Computed values

[RPBE on r2SCAN+rVV10 geometries] bulk monoclinic (P21/c) Hf0.5Zr0.5O2, ordered alloy, clamped to the polar phase's lattice in its (001) plane, twofold axis a along the polar phase's long axis (remark: not checked against measurements): energy relative to the polar phase at that lattice = -74 meV per formula unit
[LDA on r2SCAN+rVV10 geometries] bulk monoclinic (P21/c) HfO2, clamped to the polar phase's lattice in its (001) plane, twofold axis a along the polar phase's long axis (remark: not checked against measurements): energy relative to the polar phase at that lattice = -45 meV per formula unit